Computed values

formula  symmetry  functional  density of states within about 0.4 eV of the Fermi level [states/eV per atom]  spin polarisation near the Fermi level [%]  largest spin moment on one atom [μB]
LuMnNiGe$_{2}$  #119  r2SCAN  0.415  -11.62  3.591